Computed values

When an isolated Al atom on Ru(0001) precovered with 1 ML of fcc-site H is calculated with r²SCAN+rVV10, the shortest distance to an H atom at the transition state of the lowest-barrier hop is 2.19 angstrom, the adatom height at the transition state of the easiest hop, relative to the clean surface's outermost atom is 1.59 angstrom, the Bader charge at the transition state of the lowest-barrier hop is 0.81 e and the adatom spin moment magnitude (Hirshfeld) at the lowest-barrier hopping saddle point is 0.00 Bohr magnetons.